Calculated properties

Compound & Functional & Remark & Step-foot adsorption energy, E$_{ads}$ = E(slab+atom) − E(slab) − E(atom) [eV] \\
\hline
lone Au adatom at a step of Pt(100) whose edge runs along a close-packed row & RPBE & the same calculation in r2SCAN+rVV10 missed its lab check on metal adatoms & -2.720 \\
a single Al adatom at an A step (with a square microfacet) of Re(0001) & RPBE & the same calculation in r2SCAN+rVV10 missed its lab check on metal adatoms & -4.366 \\